Task: estimate the r2SCAN result for TaMoAu [P21/m].
Answer: zz component of the Ta electric-field-gradient tensor in its principal axis system 6.33 ×10²¹ V/m², η of the EFG at Ta 0.02, absolute value of the nuclear quadrupole coupling constant of tantalum 486 MHz, Ta NQR frequency ν<sub>NQR</sub> (highest line) 104 MHz, zz component of the Mo electric-field-gradient tensor in its principal axis system -0.79 ×10²¹ V/m² and η of the EFG at Mo 0.49